{"compound": "NaSrCu", "space_group": "Cmcm", "method": "r2SCAN", "calculated density [g/cm3]": 3.00, "energy relative to competing phases [meV atom⁻¹]": 34, "cohesion energy [eV per atom]": 2.27, "DOS(EF) [per eV per atom]": 0.52}
{"compound": "CuGa5S8", "space_group": "P-42m", "method": "r2SCAN", "calculated density [g/cm3]": 3.85, "energy relative to competing phases [meV atom⁻¹]": 6, "cohesion energy [eV per atom]": 3.76}
{"compound": "Ti2InN", "space_group": "P63/mmc", "expt.": "density 6.54 g/cm³ (theoretical density from lattice parameters)", "method": "r2SCAN", "calculated density [g/cm3]": 6.47, "energy relative to competing phases [meV atom⁻¹]": -53, "DOS(EF) [per eV per atom]": 0.56}
{"compound": "Sr3Al2P4", "space_group": "C2/c", "method": "r2SCAN", "calculated density [g/cm3]": 3.26, "energy relative to competing phases [meV atom⁻¹]": -48, "cohesion energy [eV per atom]": 4.09}
{"compound": "CuPt-ordered InSb0.5As0.5", "method": "r2SCAN", "calculated density [g/cm3]": 5.56, "energy relative to competing phases [meV atom⁻¹]": 29, "cohesion energy [eV per atom]": 2.84, "DOS(EF) [per eV per atom]": 0.01}
{"compound": "Ca4RuO6", "space_group": "R-3c", "method": "r2SCAN", "calculated density [g/cm3]": 4.25, "energy relative to competing phases [meV atom⁻¹]": 15, "cohesion energy [eV per atom]": 5.56}
{"compound": "zirconium dioxide", "space_group": "P21/m", "expt.": "ZrO2 (monoclinic, P21/c): density 5.73 g/cm³ (free from Hf), cohesive energy 7.63 eV per atom (atomization enthalpy at 298 K, thermochemical cycle)", "method": "r2SCAN", "calculated density [g/cm3]": 5.77, "energy relative to competing phases [meV atom⁻¹]": 20, "cohesion energy [eV per atom]": 7.51}
{"compound": "Pd5TlSb", "space_group": "P4/mmm", "method": "r2SCAN", "calculated density [g/cm3]": 11.55, "energy relative to competing phases [meV atom⁻¹]": -8, "cohesion energy [eV per atom]": 3.96, "DOS(EF) [per eV per atom]": 0.17}
{"compound": "Bi2TeSe2", "space_group": "Pnma", "expt.": "Bi2TeSe2 (skippenite, R-3m): density 7.94 g/cm³ (calculated from X-ray cell)", "method": "r²SCAN+rVV10", "calculated density [g/cm3]": 7.40, "energy relative to competing phases [meV atom⁻¹]": 47, "cohesion energy [eV per atom]": 2.92}
{"compound": "kesterite silver zinc tin sulfide", "expt.": "density 4.822 g/cm³ (pirquitasite, X-ray density, natural mineral)", "method": "r2SCAN", "calculated density [g/cm3]": 4.77, "energy relative to competing phases [meV atom⁻¹]": -12, "cohesion energy [eV per atom]": 3.28}
{"compound": "beta-germanium telluride", "system": "spin-restricted", "expt.": "GeTe (β, cubic, Fm-3m): density 6.19 g/cm³", "method": "rev-vdW-DF2", "calculated density [g/cm3]": 6.21}
{"compound": "Pd8InBi2", "space_group": "Immm", "method": "r2SCAN", "calculated density [g/cm3]": 11.80, "energy relative to competing phases [meV atom⁻¹]": 25, "cohesion energy [eV per atom]": 3.94, "DOS(EF) [per eV per atom]": 0.33}
{"compound": "Y2NiIn8", "space_group": "P4/mmm", "method": "r2SCAN", "calculated density [g/cm3]": 7.57, "energy relative to competing phases [meV atom⁻¹]": -2, "cohesion energy [eV per atom]": 3.36, "DOS(EF) [per eV per atom]": 0.38}
{"compound": "Ca2ZnGe3", "space_group": "P6/mmm", "method": "r2SCAN", "calculated density [g/cm3]": 4.55, "energy relative to competing phases [meV atom⁻¹]": 73, "cohesion energy [eV per atom]": 3.40, "DOS(EF) [per eV per atom]": 0.34}
{"compound": "CuCd2GaS4", "space_group": "Cm", "method": "r2SCAN", "calculated density [g/cm3]": 4.62, "energy relative to competing phases [meV atom⁻¹]": 74, "cohesion energy [eV per atom]": 3.27}
{"compound": "double perovskite La2NiTiO6", "method": "r²SCAN+U", "calculated density [g/cm3]": 6.55, "energy relative to competing phases [meV atom⁻¹]": -28}
{"compound": "HfZr3N4", "space_group": "R-3m", "method": "PBEsol", "calculated density [g/cm3]": 9.02, "energy relative to competing phases [meV atom⁻¹]": 15, "DOS(EF) [per eV per atom]": 0.31}
{"compound": "Hf3InO", "space_group": "Cmcm", "method": "r2SCAN", "calculated density [g/cm3]": 12.49, "energy relative to competing phases [meV atom⁻¹]": 105, "cohesion energy [eV per atom]": 6.04, "DOS(EF) [per eV per atom]": 0.43}
{"compound": "Ce2Pt3Al5", "space_group": "Cmc21", "system": "spin-restricted", "method": "r2SCAN", "calculated density [g/cm3]": 8.99, "cohesion energy [eV per atom]": 5.31, "DOS(EF) [per eV per atom]": 0.706}
{"compound": "CoNi4Be", "space_group": "P4/mmm", "method": "OFR2", "calculated density [g/cm3]": 8.50, "DOS(EF) [per eV per atom]": 0.79}
{"compound": "Cs2BaBr4", "space_group": "I-42d", "expt.": "Cs2BaBr4 (phase not stated): density 4.4 g/cm³ (Eu-doped)", "method": "r²SCAN+rVV10", "calculated density [g/cm3]": 4.47, "energy relative to competing phases [meV atom⁻¹]": 29, "cohesion energy [eV per atom]": 3.63}
{"compound": "Sr2VCl6", "space_group": "C2/m", "method": "r²SCAN+U+rVV10", "calculated density [g/cm3]": 3.04, "energy relative to competing phases [meV atom⁻¹]": 88}
{"compound": "Mg2CdWO6", "space_group": "R3", "method": "r2SCAN", "calculated density [g/cm3]": 6.45, "energy relative to competing phases [meV atom⁻¹]": 27, "cohesion energy [eV per atom]": 5.36}
{"compound": "antimony thiophosphate", "space_group": "P-1", "method": "r²SCAN+rVV10", "calculated density [g/cm3]": 3.03, "energy relative to competing phases [meV atom⁻¹]": -63, "cohesion energy [eV per atom]": 3.43}
{"compound": "BaAu3Bi3", "space_group": "Pmmn", "method": "PBEsol", "calculated density [g/cm3]": 11.91, "energy relative to competing phases [meV atom⁻¹]": 41, "DOS(EF) [per eV per atom]": 0.42}
{"compound": "Hf4CoPt", "space_group": "I422", "method": "r2SCAN", "calculated density [g/cm3]": 14.12, "energy relative to competing phases [meV atom⁻¹]": 70, "cohesion energy [eV per atom]": 6.47, "DOS(EF) [per eV per atom]": 0.75}
{"compound": "CaZn2F6", "space_group": "P-31m", "method": "r²SCAN+rVV10", "calculated density [g/cm3]": 4.11, "energy relative to competing phases [meV atom⁻¹]": 24, "cohesion energy [eV per atom]": 4.36}
{"compound": "Hg2GeSiAs4", "space_group": "I-4", "method": "PBEsol", "calculated density [g/cm3]": 6.80, "energy relative to competing phases [meV atom⁻¹]": 45, "DOS(EF) [per eV per atom]": 0.00}
{"compound": "Hf2AuSb3", "space_group": "P-4m2", "method": "r2SCAN", "calculated density [g/cm3]": 11.22, "energy relative to competing phases [meV atom⁻¹]": 29, "cohesion energy [eV per atom]": 4.44, "DOS(EF) [per eV per atom]": 0.47}
{"compound": "SrMgMn(PO4)2", "space_group": "P-1", "method": "r²SCAN+U", "calculated density [g/cm3]": 3.77, "energy relative to competing phases [meV atom⁻¹]": 15}
{"compound": "YSbSe3", "space_group": "P21/m", "method": "r2SCAN", "calculated density [g/cm3]": 5.04, "energy relative to competing phases [meV atom⁻¹]": 29, "cohesion energy [eV per atom]": 4.06}
{"compound": "Lu(SeO3)Cl", "space_group": "Pnma", "method": "r2SCAN", "calculated density [g/cm3]": 5.26, "energy relative to competing phases [meV atom⁻¹]": -60, "cohesion energy [eV per atom]": 4.97}